Simulation summary

We ran PBE on Sc$_4$InB$_2$N$_7$ (space group Cm) (-0.5% biaxial strain in the (001) plane) and found that its cell volume per atom is 11.8 Å3/atom.
When a 2D sheet of WSnS$_3$Se is calculated with HSE03 (remark: doubtful: this k-mesh is coarse for a metal), the work function φ is 6.11 eV.
We ran PBEsol on NbTi3Si4 (space group Pmmm) and found that its mean density of states in a window of roughly ±0.2 eV centred on E$_F$ is 0.577 states/eV per atom.
We ran PBE on Gd$_3$TiC (space group Pm$\bar{3}$m) and found that its net spin moment is 5.08 μB per atom.
We ran PET-MAD-S 1.6 (machine-learned potential) on ordered HfSe$_{0.5}$S$_{0.5}$ (space group Imm2) and found that its Hill shear modulus is 81.26 GPa, its Young's modulus E in the Hill approximation is 203.1 GPa, its Hill-averaged Poisson ratio is 0.249, its longitudinal wave speed c$_L$ in a polycrystal is 4.769 km s⁻¹, its S-wave velocity of the polycrystalline material is 2.755 km s⁻¹ and its θ$_D$ from the mean sound velocity is 346.5 K.
When ordered Sn$_{1.5}$Ge$_{1.5}$N$_4$ (space group R3) is calculated with HSE06@PBE, the theoretical E$_g$ is 1.82 eV.
We ran r²SCAN on Sr$_2$HfSnO$_6$ (space group Fm$\bar{3}$m) (at 4 GPa) and found that its hole effective mass m$_h$* harmonically averaged over directions is 1.170 m0.
When W2IrPt (space group Pmm2) is calculated with SevenNet-l3i5 (machine-learned potential), the cell volume per atom is 15.4 Å3/atom.